{"compound": "Mg₂AsI", "space_group": "R3m, rhombohedral", "method": "WC", "hole effective mass mh* harmonically averaged over directions [mₑ]": 0.304}
{"compound": "TiO2(B)", "space_group": "C2/m", "system": "+1.2% uniaxial strain along [010]", "method": "PBEsol", "hole effective mass mh* harmonically averaged over directions [mₑ]": 3.520, "measured": "unstrained TiO2 (anatase, I41/amd): hole mass = 0.8 m_e (298 K)"}